Calculated properties

According to r2SCAN, Mo2RhPt [#25] has a DOS at EF with SOC of 0.54 per eV per atom.
At the r2SCAN level, Mg6Au5Sn [#71] shows a DOS at EF with SOC of 0.27 per eV per atom.
According to r2SCAN, HfTi2Rh5 [Pbam] has a DOS at EF with SOC of 0.46 per eV per atom and a cohesive energy Ec including the spin-orbit interaction of 6.02 eV/atom.
At the r2SCAN level, MgPtCuGa [#216] shows a DOS at EF with SOC of 0.29 per eV per atom.